{"formula": "yttrium copper antimonide (YCuSb2)", "sg": "P4/nmm", "case": "without spin polarization", "xc": "r2SCAN", "density [g/cm³]": 7.19, "cohesive energy [eV/atom]": 3.98, "states at Fermi level [per eV per atom]": 0.296}
{"formula": "barium chromium ruthenium oxide (Ba2CrRuO6)", "sg": "P-3m1", "xc": "r2SCAN", "largest atomic moment [μB]": 2.01, "magnetisation [T]": 0.00, "lead of parallel spins over the best other order [meV per magnetic atom]": -221}
{"formula": "silver mercury sulfide (Ag2HgS2)", "sg": "P2_1/c", "xc": "r2SCAN", "density [g/cm³]": 6.66, "energy above competing phases [meV/atom]": 30, "cohesive energy [eV/atom]": 2.56, "measured": "density = 7.85 g/cm³ (imiterite)"}
{"formula": "Tl2Hf3Se4Br6", "sg": "P-3", "xc": "HSE06", "computed least direct gap [eV]": 1.19}
{"formula": "KCuZr(CN2)3", "sg": "P6_3", "xc": "r2SCANh", "formation energy [eV per atom]": -0.44}
{"formula": "Ta2S", "sg": "P4/nmm", "xc": "PBE", "formation energy [eV per atom]": -0.58}
{"formula": "rubidium nickel manganese chloride (Rb2NiMnCl6)", "sg": "P4/mmm", "case": "transition: Néel", "xc": "PBE force theorem, Monte Carlo", "Néel temperature by the force theorem [K]": 488}
{"formula": "Mg3O(CN2)2", "sg": "P-3m1", "xc": "HSE06", "computed band gap [eV]": 4.98}
{"formula": "silver lanthanum oxide (AgLaO2)", "sg": "P6_3/mmc", "xc": "PBE", "density [g/cm³]": 5.86, "energy above competing phases [meV/atom]": -22, "cohesive energy [eV/atom]": 5.45}
{"formula": "VFe3Ni4 intermetallic", "sg": "Cmmm", "xc": "r2SCAN+rVV10", "formation energy [eV per atom]": -0.11}
{"formula": "barium lutetium copper sulfide (BaLuCuS3)", "sg": "Cmcm", "xc": "r2SCAN", "bulk modulus [GPa]": 62}
{"formula": "La2Pd2In intermetallic", "sg": "P4/mbm", "xc": "PBE", "formation energy [eV per atom]": -0.84}
{"formula": "KIF6 (potassium hexafluoroiodate(V))", "sg": "F-43m", "xc": "PBE0", "volume [Å³ per atom]": 21.9}
{"formula": "manganese tungsten bromide (Mn3W2Br12)", "sg": "P3", "xc": "r2SCAN+U+rVV10", "formation energy [eV per atom]": -0.91}
{"formula": "Cs2ZrCl6 (caesium zirconium chloride)", "sg": "Fm-3m", "xc": "r2SCAN", "formation energy [eV per atom]": -2.33, "measured": "formation enthalpy = -1992 kJ/mol (298 K)"}
{"formula": "CaZrO3 (calcium zirconium trioxide)", "sg": "R3c", "xc": "r2SCAN", "density [g/cm³]": 4.50, "cohesive energy [eV/atom]": 6.84, "measured": "CaZrO3 (perovskite type, Pnma): density = 4.621 g/cm³ (X-ray cell volume)"}